Calculated properties

crystal; space group; method; N(EF) with SOC [per eV per atom]; cohesive energy including spin-orbit coupling [eV per atom]
Al2 Rh3 W1; P4/mmm, #123; r2SCAN meta-GGA; 0.26; 5.88